Calculated properties

With r2SCAN with HSE06 band edges, we obtain for V_Y in LuY₃O₆ (space group C2) (4c (0.0, 0.28, 0.25)) a (2+/1+) level relative to the valence band maximum of 0.87 eV, a (2+/1+) level's depth below the conduction band minimum of 4.72 eV, a (1+/0) level relative to the valence band maximum of 1.10 eV, a (1+/0) level's depth below the conduction band minimum of 4.50 eV, a (2-/3-) level relative to the valence band maximum of 1.92 eV and a (2-/3-) level's depth below the conduction band minimum of 3.67 eV.
Calculations on a (101̄1) slab of Y₆VO₁₂ (space group R3̄) (O-terminated, with Y beneath) with r²SCAN yield an E_vac − EF of 5.00 eV.